Calculated properties

| Formula | Space group | Case | Theory | Remark | Result | experiment |
|---|---|---|---|---|---|---|
| Li2In | Cmcm | - | r²SCAN | - | EPC constant λ 0.39; relative contribution of the three lowest phonon branches to λ 42 %; SC transition temperature (Tc) 0.19 K; anisotropic T_c 0.20 K; McMillan T_c 0.25 K; T_c^AD 0.25 K | - |
| PbGe(PO4)2 | C2/c | at 300 K | r²SCAN | - | wavenumber below which vibrational modes carry 50% of the heat current 128 cm^-1; wavenumber below which vibrational modes carry 90% of the heat current 417 cm^-1 | - |
| MgTiN2 | Pnma, No. 62 | conduction electrons | HSE06+SOC | - | (S²σ/τ)_max at room temperature 6.5 ×10¹⁰ W/(m K² s); (S²σ/τ)_max at T = 600 K 16 ×10¹⁰ W/(m K² s); (S²σ/τ)_max at T = 900 K 26 ×10¹⁰ W/(m K² s) | - |
| Heusler Ni2ZrIn | - | - | r²SCAN | - | average linear CTE at 1000 K 13.2 ×10⁻⁶ K⁻¹; average linear CTE at 1300 K 13.3 ×10⁻⁶ K⁻¹ | - |
| PbZrO3 | Pba2, No. 32 | - | r²SCAN | - | Raman shift of the strongest line 182 cm^-1; percentage share of the strongest Raman line in the spectrum's area 16; Raman efficiency dS/dΩ of the most intense line 220 ×10⁻⁹ per cm per sr; combined scattering efficiency of all Raman-active modes 1400 ×10⁻⁹ per cm per sr; isotropic average of the electronic dielectric tensor 5.45 | PbZrO3 (Pbam): electronic permittivity 4.8 |
| CsCdAuS2 | Cmme | - | HSE06 | - | electronic dielectric constant 4.69; optical index n 2.17; double refraction 0.233; electronic zero-frequency reflectivity R(0) 0.136; high-frequency polarizability α_∞ 18.2 Å³ per formula unit | - |
| Ca2Ni6P5 | I4/mmm | - | r²SCAN | - | resistivity temperature coefficient α at room temperature 0.38 % per K; specific electrical resistance at 77 K 3.3 μΩ·cm; electrical resistivity ρ at room temperature of a 8 nm wire oriented along the most favourable of the three axes 32 μΩ·cm; 300 K current-weighted mean free path of conduction electrons 5.6 nm; Drude momentum relaxation time at room temperature 12 fs; electronic thermal conductivity κ_e at room temperature estimated using the Wiedemann-Franz law 30 W m-1 K-1 | - |
| Ca3BCNCl2 | Pnma, No. 62 | - | r²SCAN | without LO-TO splitting | ω_max(Γ) 1620 cm^-1 | - |
| RuSn2 | I4/mcm, No. 140 | - | r²SCAN | - | Drude plasma frequency in the a direction 5.9 eV; plasma energy along the c axis 4.7 eV | - |
| BaZnPF | P4/nmm, No. 129 | hole carriers | r²SCAN+SOC | The undoped crystal's own electrons and holes change the coefficient by 10 μV/K or more up to 10¹⁸ per cm³ at 600 K and up to 10¹⁹ at 900 K, and the second set's often at heavier doping and lower temperature too. Those values hang on the gap, and on giving electrons and holes the same relaxation time. r2SCAN usually makes a gap too narrow. HSE06 gives these bands a gap of 1.19 eV | Seebeck coefficient at 600 K and a carrier concentration of 1e+18 cm⁻³ 643 μV K⁻¹; Seebeck coefficient at 600 K and a carrier concentration of 1e+19 cm⁻³ 468 μV K⁻¹; Seebeck coefficient at 600 K and a carrier concentration of 1e+20 cm⁻³ 271 μV K⁻¹; Seebeck coefficient at 600 K and a carrier concentration of 1e+21 cm⁻³ 81 μV K⁻¹ | - |
| LaY3V4O16 | C222, No. 21 | at 300 K | r²SCAN | - | wavenumber below which vibrational modes carry 50% of the heat current 68 cm^-1; wavenumber below which vibrational modes carry 90% of the heat current 180 cm^-1 | - |
| Mo5Ge3 | I4/mcm, No. 140 | Mo 3d core electrons, reference: molybdenum, in space group 229 | r²SCAN | - | core-electron binding energy (CEBE) measured from the Fermi level 227.75 eV; core-level shift -0.15 eV; initial-state contribution to the core-level shift 0.09 eV; screening correction to the initial-state core-level shift -0.23 eV | - |